Boltzmann equation in r2SCAN gives Cu₂Ga₂Se₃S in C2, #5 a share of the lattice thermal conductivity that is tunnelling between modes at 300 K by the Boltzmann equation in r2SCAN of 1.40 %, a ratio of the best direction's lattice thermal conductivity to the worst's at 300 K by the Boltzmann equation in r2SCAN of 1.11, a lattice thermal conductivity in its worst direction at 300 K by the Boltzmann equation in r2SCAN of 6.77 W/(m K), a mean width of the phonons, as a share of their frequency, at 300 K by the Boltzmann equation in r2SCAN of 2.11 % and a mean lattice thermal conductivity in r2SCAN at 300 K of 7.05 W/(m K).
Boltzmann equation in r2SCAN predicts that AgCuCdSiTe₄ in I4̄, #82 has a share of the lattice thermal conductivity that is tunnelling between modes at 300 K by the Boltzmann equation in r2SCAN of 3.77 %, a ratio of the best direction's lattice thermal conductivity to the worst's at 300 K by the Boltzmann equation in r2SCAN of 1.17, a lattice thermal conductivity in its worst direction at 300 K by the Boltzmann equation in r2SCAN of 1.89 W/(m K), a mean width of the phonons, as a share of their frequency, at 300 K by the Boltzmann equation in r2SCAN of 2.84 % and a mean lattice thermal conductivity at 300 K by the Boltzmann equation in r2SCAN of 2.10 W/(m K).
Boltzmann equation in r2SCAN gives Mn₅O₈ in C2/m, #12 a share of the lattice thermal conductivity that is tunnelling between modes at 300 K by the Boltzmann equation in r2SCAN of 2.83 % and a mean width of the phonons, as a share of their frequency, at 300 K by the Boltzmann equation in r2SCAN of 1.15 %.
Boltzmann equation in r2SCAN gives Mg2ZnO3 in P-3m1 a share of the lattice thermal conductivity that is tunnelling between modes at 300 K by the Boltzmann equation in r2SCAN of 3.96 %, a ratio of the best direction's lattice thermal conductivity to the worst's at 300 K by the Boltzmann equation in r2SCAN of 1.59, a lattice thermal conductivity in its worst direction at 300 K by the Boltzmann equation in r2SCAN of 9.01 W/(m K), a mean width of the phonons, as a share of their frequency, at 300 K by the Boltzmann equation in r2SCAN of 1.92 % and a mean lattice thermal conductivity at 300 K by the Boltzmann equation in r2SCAN of 12.54 W/(m K).
Boltzmann equation in r2SCAN+rVV10 gives ordered ZnSe₀.₅S₀.₅ in P3m1, #156 a share of the lattice thermal conductivity that is tunnelling between modes at 300 K by the Boltzmann equation in r2SCAN of 0.39 %, a ratio of the best direction's lattice thermal conductivity to the worst's at 300 K by the Boltzmann equation in r2SCAN of 1.01, a lattice thermal conductivity in its worst direction at 300 K by the Boltzmann equation in r2SCAN of 18.40 W/(m K), a mean width of the phonons, as a share of their frequency, at 300 K by the Boltzmann equation in r2SCAN of 1.53 % and a mean lattice thermal conductivity in r2SCAN with dispersion forces at 300 K of 18.48 W/(m K).
Boltzmann equation in r2SCAN predicts that chalcopyrite ZnSiAs₂ has a share of the lattice thermal conductivity that is tunnelling between modes at 300 K by the Boltzmann equation in r2SCAN of 0.71 %, a ratio of the best direction's lattice thermal conductivity to the worst's at 300 K by the Boltzmann equation in r2SCAN of 1.08, a lattice thermal conductivity in its worst direction at 300 K by the Boltzmann equation in r2SCAN of 20.80 W/(m K), a mean width of the phonons, as a share of their frequency, in r2SCAN at 300 K of 0.5 % and a mean lattice thermal conductivity at 300 K by the Boltzmann equation in r2SCAN of 21.98 W/(m K). Measurements on ZnSiAs2 (I-42d) find a thermal conductivity of 14 W/(m K) (300 K).
Boltzmann equation in r2SCAN predicts that CaMgGeO4 in Pnma has a share of the lattice thermal conductivity that is tunnelling between modes at 300 K by the Boltzmann equation in r2SCAN of 5.50 %, a ratio of the best direction's lattice thermal conductivity to the worst's at 300 K by the Boltzmann equation in r2SCAN of 1.57, a lattice thermal conductivity in its worst direction at 300 K by the Boltzmann equation in r2SCAN of 5.09 W/(m K), a mean width of the phonons, as a share of their frequency, at 300 K by the Boltzmann equation in r2SCAN of 1.63 % and a mean lattice thermal conductivity in r2SCAN at 300 K of 6.82 W/(m K).
Boltzmann equation in r2SCAN predicts that CuHg2InS4 in Pmn21 has a share of the lattice thermal conductivity that is tunnelling between modes at 300 K by the Boltzmann equation in r2SCAN of 9.91 % and a mean width of the phonons, as a share of their frequency, at 300 K by the Boltzmann equation in r2SCAN of 3.66 %.
Boltzmann equation in r2SCAN predicts that reidite (ZrSiO4) in I41/a has a share of the lattice thermal conductivity that is tunnelling between modes at 300 K by the Boltzmann equation in r2SCAN of 2.03 %, a ratio of the best direction's lattice thermal conductivity to the worst's at 300 K by the Boltzmann equation in r2SCAN of 1.50, a lattice thermal conductivity in its worst direction at 300 K by the Boltzmann equation in r2SCAN of 12.13 W/(m K), a mean width of the phonons, as a share of their frequency, at 300 K by the Boltzmann equation in r2SCAN of 0.84 % and a mean lattice thermal conductivity in r2SCAN at 300 K of 16.2 W/(m K). Experimentally, ZrSiO4 (zircon, I41/amd) has a thermal conductivity of 5.02 W/(m K) (ceramic, 298 K).
Boltzmann equation in r2SCAN predicts that Cd₃Ga₂Te₆ in C2, #5 has a share of the lattice thermal conductivity that is tunnelling between modes at 300 K by the Boltzmann equation in r2SCAN of 2.22 %, a ratio of the best direction's lattice thermal conductivity to the worst's at 300 K by the Boltzmann equation in r2SCAN of 1.23, a lattice thermal conductivity in its worst direction at 300 K by the Boltzmann equation in r2SCAN of 2.39 W/(m K), a mean width of the phonons, as a share of their frequency, at 300 K by the Boltzmann equation in r2SCAN of 1.55 % and a mean lattice thermal conductivity in r2SCAN at 300 K of 2.6 W/(m K).
Boltzmann equation in r2SCAN gives ordered Hf₀.₅Zr₀.₅O₂ in P2₁/c, #14 a share of the lattice thermal conductivity that is tunnelling between modes at 300 K by the Boltzmann equation in r2SCAN of 2.88 %, a ratio of the best direction's lattice thermal conductivity to the worst's at 300 K by the Boltzmann equation in r2SCAN of 1.33, a lattice thermal conductivity in its worst direction at 300 K by the Boltzmann equation in r2SCAN of 12.85 W/(m K), a mean width of the phonons, as a share of their frequency, at 300 K by the Boltzmann equation in r2SCAN of 1.77 %, a mean lattice thermal conductivity at 300 K by the Boltzmann equation in r2SCAN of 14.44 W/(m K) and a mean lattice thermal conductivity in r2SCAN at 300 K in grains of 20 nm of 5.91 W/(m K).
Boltzmann equation in r2SCAN predicts that Ca₆ZrO₈ in Fm3̄m, #225 has a share of the lattice thermal conductivity that is tunnelling between modes at 300 K by the Boltzmann equation in r2SCAN of 5.59 %, a ratio of the best direction's lattice thermal conductivity to the worst's at 300 K by the Boltzmann equation in r2SCAN of 1.00, a lattice thermal conductivity in r2SCAN at 300 K in the worst direction of 7.44 W/(m K), a mean width of the phonons, as a share of their frequency, at 300 K by the Boltzmann equation in r2SCAN of 1.91 % and a mean lattice thermal conductivity at 300 K by the Boltzmann equation in r2SCAN of 7.44 W/(m K).
Boltzmann equation in r2SCAN gives chalcopyrite BeSnP₂ a share of the lattice thermal conductivity that is tunnelling between modes at 300 K by the Boltzmann equation in r2SCAN of 0.39 %, a ratio of the best direction's lattice thermal conductivity to the worst's at 300 K by the Boltzmann equation in r2SCAN of 1.12, a lattice thermal conductivity in its worst direction at 300 K by the Boltzmann equation in r2SCAN of 32.99 W/(m K), a mean width of the phonons, as a share of their frequency, in r2SCAN at 300 K of 0.3 % and a mean lattice thermal conductivity at 300 K by the Boltzmann equation in r2SCAN of 35.58 W/(m K).
Boltzmann equation in r2SCAN gives ordered ZnTe₀.₅Se₀.₅ in R3m, #160 a share of the lattice thermal conductivity that is tunnelling between modes at 300 K by the Boltzmann equation in r2SCAN of 0.66 %, a ratio of the best direction's lattice thermal conductivity to the worst's at 300 K by the Boltzmann equation in r2SCAN of 1.05, a lattice thermal conductivity in its worst direction at 300 K by the Boltzmann equation in r2SCAN of 10.89 W/(m K), a mean width of the phonons, as a share of their frequency, at 300 K by the Boltzmann equation in r2SCAN of 1.05 % and a mean lattice thermal conductivity in r2SCAN at 300 K of 11.2 W/(m K).
Boltzmann equation in r2SCAN gives Ho₃ScO₆ in R3̄, #148 a share of the lattice thermal conductivity that is tunnelling between modes at 300 K by the Boltzmann equation in r2SCAN of 2.97 %, a ratio of the best direction's lattice thermal conductivity to the worst's at 300 K by the Boltzmann equation in r2SCAN of 1.14, a lattice thermal conductivity in its worst direction at 300 K by the Boltzmann equation in r2SCAN of 11.36 W/(m K), a mean width of the phonons, as a share of their frequency, at 300 K by the Boltzmann equation in r2SCAN of 1.45 % and a mean lattice thermal conductivity in r2SCAN at 300 K of 12.4 W/(m K).
Boltzmann equation in r2SCAN gives Ba₂CrNbO₆ in P6₃/mmc, #194 a share of the lattice thermal conductivity that is tunnelling between modes at 300 K by the Boltzmann equation in r2SCAN of 9.59 % and a mean width of the phonons, as a share of their frequency, in r2SCAN at 300 K of 1.6 %.
Boltzmann equation in r2SCAN predicts that Pb₂MgO₅ in Cmcm, #63 has a share of the lattice thermal conductivity that is tunnelling between modes at 300 K by the Boltzmann equation in r2SCAN of 5.97 %, a ratio of the best direction's lattice thermal conductivity to the worst's at 300 K by the Boltzmann equation in r2SCAN of 1.41, a lattice thermal conductivity in its worst direction at 300 K by the Boltzmann equation in r2SCAN of 4.31 W/(m K), a mean width of the phonons, as a share of their frequency, in r2SCAN at 300 K of 4.0 % and a mean lattice thermal conductivity in r2SCAN at 300 K of 5.32 W/(m K).
Boltzmann equation in r2SCAN+rVV10 predicts that BeSnSb₂ in I4̄2d, #122 has a share of the lattice thermal conductivity that is tunnelling between modes at 300 K by the Boltzmann equation in r2SCAN of 0.43 %, a ratio of the best direction's lattice thermal conductivity to the worst's at 300 K by the Boltzmann equation in r2SCAN of 1.15, a lattice thermal conductivity in its worst direction at 300 K by the Boltzmann equation in r2SCAN of 18.27 W/(m K), a mean width of the phonons, as a share of their frequency, at 300 K by the Boltzmann equation in r2SCAN of 0.45 % and a mean lattice thermal conductivity in r2SCAN with dispersion forces at 300 K of 20.07 W/(m K).
Boltzmann equation in r2SCAN predicts that CaTi₄O₉ in P4/n, #85 has a share of the lattice thermal conductivity that is tunnelling between modes at 300 K by the Boltzmann equation in r2SCAN of 11.01 %, a ratio of the best direction's lattice thermal conductivity to the worst's at 300 K by the Boltzmann equation in r2SCAN of 1.51, a lattice thermal conductivity in its worst direction at 300 K by the Boltzmann equation in r2SCAN of 4.08 W/(m K), a mean width of the phonons, as a share of their frequency, at 300 K by the Boltzmann equation in r2SCAN of 1.46 % and a mean lattice thermal conductivity in r2SCAN at 300 K of 5.46 W/(m K).
Boltzmann equation in r2SCAN gives Cu₂AlBSe₄ in I4̄, #82 a share of the lattice thermal conductivity that is tunnelling between modes at 300 K by the Boltzmann equation in r2SCAN of 2.58 %, a ratio of the best direction's lattice thermal conductivity to the worst's at 300 K by the Boltzmann equation in r2SCAN of 1.10, a lattice thermal conductivity in its worst direction at 300 K by the Boltzmann equation in r2SCAN of 4.87 W/(m K), a mean width of the phonons, as a share of their frequency, at 300 K by the Boltzmann equation in r2SCAN of 1.96 % and a mean lattice thermal conductivity at 300 K by the Boltzmann equation in r2SCAN of 5.04 W/(m K).
Boltzmann equation in r2SCAN+rVV10 gives Cd₂GeSiAs₄ in I4̄, #82 a share of the lattice thermal conductivity that is tunnelling between modes at 300 K by the Boltzmann equation in r2SCAN of 1.11 %, a ratio of the best direction's lattice thermal conductivity to the worst's at 300 K by the Boltzmann equation in r2SCAN of 1.12, a lattice thermal conductivity in its worst direction at 300 K by the Boltzmann equation in r2SCAN of 6.37 W/(m K), a mean width of the phonons, as a share of their frequency, at 300 K by the Boltzmann equation in r2SCAN of 1.18 % and a mean lattice thermal conductivity at 300 K by the Boltzmann equation in r2SCAN of 6.86 W/(m K).
Boltzmann equation in r2SCAN predicts that K₂CdO₂ in Pbcn, #60 has a share of the lattice thermal conductivity that is tunnelling between modes at 300 K by the Boltzmann equation in r2SCAN of 16.00 %, a ratio of the best direction's lattice thermal conductivity to the worst's at 300 K by the Boltzmann equation in r2SCAN of 1.76, a lattice thermal conductivity in its worst direction at 300 K by the Boltzmann equation in r2SCAN of 1.37 W/(m K), a mean width of the phonons, as a share of their frequency, at 300 K by the Boltzmann equation in r2SCAN of 5.60 %, a mean lattice thermal conductivity at 300 K by the Boltzmann equation in r2SCAN of 1.85 W/(m K) and a mean lattice thermal conductivity in r2SCAN at 300 K in grains of 20 nm of 1.05 W/(m K).
Boltzmann equation in r2SCAN gives K₂MnCr₂S₆ in C2/m, #12 a share of the lattice thermal conductivity that is tunnelling between modes at 300 K by the Boltzmann equation in r2SCAN of 5.59 % and a mean width of the phonons, as a share of their frequency, at 300 K by the Boltzmann equation in r2SCAN of 1.16 %.
Boltzmann equation in r2SCAN predicts that PrVO₄ in I4₁/amd, #141 has a share of the lattice thermal conductivity that is tunnelling between modes at 300 K by the Boltzmann equation in r2SCAN of 3.12 %, a ratio of the best direction's lattice thermal conductivity to the worst's at 300 K by the Boltzmann equation in r2SCAN of 1.34, a lattice thermal conductivity in its worst direction at 300 K by the Boltzmann equation in r2SCAN of 8.35 W/(m K), a mean width of the phonons, as a share of their frequency, at 300 K by the Boltzmann equation in r2SCAN of 1.87 %, a mean lattice thermal conductivity at 300 K by the Boltzmann equation in r2SCAN of 9.29 W/(m K) and a mean lattice thermal conductivity in r2SCAN at 300 K in grains of 20 nm of 3.62 W/(m K).